Calculated properties

DFT-PBE run on SnCSi6 [R3m], +1.5% biaxial strain in the (0001) plane, other dimensions held finished: E_strain = 5.897 meV atom⁻¹, mean in-plane stress (negative in compression) = 3.244 GPa
SevenNet-l3i5 (machine-learned potential) run on orthorhombic Hf3PbSe8 [Cmmm], uniaxially strained by +1.5% along [010] finished: E_strain = 1.499 meV atom⁻¹, applied uniaxial stress (σ > 0 for tension) = 1.125 GPa
SevenNet-0+D3(BJ) (machine-learned potential) run on hexagonal Zn2Co3O8 [P63mc], ε_biax = +1% in the (0001) plane finished: E_strain = 1.200 meV atom⁻¹, mean in-plane stress (negative in compression) = 1.892 GPa
rigid-ion Morse (force field) run on orthorhombic TiZr3O8 [Amm2], uniaxially strained by -1.5% along [100] (remark: doubtful) finished: E_strain = 2.024 meV atom⁻¹, applied uniaxial stress (σ > 0 for tension) = -4.034 GPa
SevenNet-0 (machine-learned potential) run on wurtzite InAs, ε_biax = -0.5% in the (0001) plane finished: E_strain = 0.331 meV atom⁻¹, mean in-plane stress (negative in compression) = -0.365 GPa
DFT-PBEsol run on alpha-Zn3P2 [P42/nmc], +2% biaxial strain in the (100) plane finished: E_strain = 5.883 meV atom⁻¹, mean in-plane stress (negative in compression) = 2.772 GPa
SevenNet-0 (machine-learned potential) run on WC-type MoN [P-6m2], ε_biax = -2% in the (10-10) plane finished: E_strain = 12.40 meV atom⁻¹, mean in-plane stress (negative in compression) = -9.525 GPa
PBE+U run on rhombohedral CoMnV2As2 [R3m], under biaxial strain of -4.5% in the (11-20) plane, other dimensions fixed finished: E_strain = 83.61 meV atom⁻¹, mean in-plane stress (negative in compression) = -23.44 GPa
DFT-PBE run on GeSb2SeTe3, two-dimensional structure, +1.2% in-plane uniaxial strain perpendicular to the shortest lattice vector finished: E_strain = 0.736 meV atom⁻¹, σ_2D (uniaxial, tensile positive) = 0.912 N/m
Stillinger-Weber (force field) run on Cd4SSeTe2 [Pm], +2.4% biaxial strain in the (001) plane, other dimensions held finished: E_strain = 12.03 meV atom⁻¹, mean in-plane stress (negative in compression) = 2.580 GPa
PET-MAD-S 1.6 (machine-learned potential) run on TaNb2VO10 [Pm], +2% uniaxial strain along [010], other dimensions held finished: E_strain = 4.518 meV atom⁻¹, applied uniaxial stress (σ > 0 for tension) = 5.307 GPa
MACE-MPA-0 (machine-learned potential) run on monoclinic CrPdO2 [C2/m], uniaxially strained by +3% along [010] finished: E_strain = 5.686 meV atom⁻¹, applied uniaxial stress (σ > 0 for tension) = 5.106 GPa
PET-MAD-S 1.6 (machine-learned potential) run on orthorhombic Ni3Hf2Si4 [Cmce], ε_biax = +3% in the (001) plane finished: E_strain = 22.24 meV atom⁻¹, mean in-plane stress (negative in compression) = 8.488 GPa
GFN1-xTB (tight binding) run on orthorhombic AlGa3P4 [Pmm2], +2.25% [100]/[010] shear strain finished: E_strain = 0.911 meV atom⁻¹, tangential stress = 0.592 GPa
PET-OMAD-S (machine-learned potential) run on tetragonal CuPt [P4mm], uniaxially strained by -3% along [100] finished: E_strain = 9.198 meV atom⁻¹, applied uniaxial stress (σ > 0 for tension) = -7.986 GPa
SevenNet-l3i5 (machine-learned potential) run on rhombohedral FeMnBi2O6 [R3], under biaxial strain of +3% in the (0001) plane, other dimensions fixed finished: E_strain = 19.54 meV atom⁻¹, mean in-plane stress (negative in compression) = 7.648 GPa
DFT-PBE run on 3C-SiC [F-43m], -0.5% biaxial strain in the (001) plane finished: E_strain = 0.728 meV atom⁻¹, mean in-plane stress (negative in compression) = -2.169 GPa
DFT-PBE run on Li2O [Fm-3m], +1.6% biaxial strain in the (111) plane finished: E_strain = 2.198 meV atom⁻¹, mean in-plane stress (negative in compression) = 2.577 GPa
DFT (r2SCAN) run on pyrite-type RuTe2, under biaxial strain of +3% in the (001) plane, other dimensions fixed finished: E_strain = 35.39 meV atom⁻¹, mean in-plane stress (negative in compression) = 7.834 GPa
SevenNet-l3i5 (machine-learned potential) run on orthorhombic PdNi2TaTi2Ge3 [Amm2], under biaxial strain of +1.5% in the (001) plane, other dimensions fixed finished: E_strain = 7.026 meV atom⁻¹, mean in-plane stress (negative in compression) = 4.915 GPa
DFT (LDA) run on trigonal ZrHf2SSe5 [P3m1], ε_biax = +0.8% in the (0001) plane finished: E_strain = 1.244 meV atom⁻¹, mean in-plane stress (negative in compression) = 1.149 GPa
PET-MAD-S 1.6 (machine-learned potential) run on W7Mo [P-4m2], -1% uniaxial strain along [110] finished: E_strain = 1.511 meV atom⁻¹, applied uniaxial stress (σ > 0 for tension) = -2.980 GPa
optB86b-vdW run on WMoS2Se2 [P3m1], +1.5% biaxial strain in the (0001) plane, other dimensions held (remark: doubtful: it includes the strain energy of another functional's geometry) finished: E_strain = -0.725 meV atom⁻¹
DFT-PBE run on orthorhombic NbZrHf2O8 [Pmm2], ε_biax = +1.2% in the (010) plane finished: E_strain = 2.499 meV atom⁻¹, mean in-plane stress (negative in compression) = 2.911 GPa